Calculated properties

Compound  Symmetry  Functional  Result  measured
filled skutterudite SrFe<sub>4</sub>Sb<sub>12</sub>  -  r2SCAN  mean linear thermal expansion (1000 K) 14.2 ppm/K; mean linear thermal expansion (1300 K) 14.2 ppm/K  -
3R beta-CuSCN  No. 160  r2SCAN  mean linear thermal expansion (100 K) 8.3 ppm/K; mean linear thermal expansion (200 K) 12.4 ppm/K; mean linear thermal expansion (300 K) 13.6 ppm/K; mean linear thermal expansion (400 K) 14.1 ppm/K; mean linear thermal expansion (500 K) 14.4 ppm/K; mean linear thermal expansion (700 K) 14.6 ppm/K  -
ZnTe  F-43m  r2SCAN+rVV10  mean linear thermal expansion (1000 K) 8.7 ppm/K; mean linear thermal expansion (1300 K) 8.7 ppm/K  -
SrY2O4  Pnma  r2SCAN  mean linear thermal expansion (1000 K) 11.8 ppm/K  -
Co<sub>7</sub>Ir intermetallic  No. 225  r2SCAN  mean linear thermal expansion (1000 K) 8.0 ppm/K; mean linear thermal expansion (1300 K) 7.8 ppm/K  -
T′-La2CuO4  I4/mmm  r2SCAN  mean linear thermal expansion (1000 K) 12.8 ppm/K  -
SiO<sub>2</sub>  No. 122  r2SCAN  mean linear thermal expansion (200 K) 5.4 ppm/K; mean linear thermal expansion (300 K) 7.7 ppm/K; mean linear thermal expansion (400 K) 9.0 ppm/K; mean linear thermal expansion (500 K) 9.7 ppm/K; mean linear thermal expansion (700 K) 10.4 ppm/K; mean linear thermal expansion (1000 K) 10.9 ppm/K  SiO2 (amorphous): linear thermal expansion coefficient 0.5 10⁻⁶/K (298 K)
skutterudite BaRu<sub>4</sub>Sb<sub>12</sub>  -  r2SCAN  mean linear thermal expansion (100 K) 6.4 ppm/K; mean linear thermal expansion (200 K) 8.6 ppm/K; mean linear thermal expansion (300 K) 9.1 ppm/K; mean linear thermal expansion (400 K) 9.3 ppm/K; mean linear thermal expansion (500 K) 9.5 ppm/K; mean linear thermal expansion (700 K) 9.7 ppm/K  -
rhombohedral Sb<sub>2</sub>Te<sub>3</sub>  -  r2SCAN+rVV10  mean linear thermal expansion (1000 K) 15.2 ppm/K  -
Zr<sub>2</sub>Co<sub>2</sub>In intermetallic  No. 127  r2SCAN  mean linear thermal expansion (100 K) 6.4 ppm/K; mean linear thermal expansion (200 K) 8.7 ppm/K; mean linear thermal expansion (300 K) 9.2 ppm/K; mean linear thermal expansion (400 K) 9.5 ppm/K; mean linear thermal expansion (500 K) 9.6 ppm/K; mean linear thermal expansion (700 K) 9.7 ppm/K  -
BaPd<sub>5</sub> intermetallic  No. 191  r2SCAN  mean linear thermal expansion (1000 K) 13.3 ppm/K; mean linear thermal expansion (1300 K) 13.5 ppm/K  -
Ca<sub>2</sub>YW<sub>2</sub>O<sub>8</sub>(AsO<sub>4</sub>)  No. 88  r2SCAN  mean linear thermal expansion (100 K) 6.3 ppm/K; mean linear thermal expansion (200 K) 9.6 ppm/K; mean linear thermal expansion (300 K) 11.0 ppm/K; mean linear thermal expansion (400 K) 11.7 ppm/K; mean linear thermal expansion (500 K) 12.1 ppm/K; mean linear thermal expansion (700 K) 12.5 ppm/K  -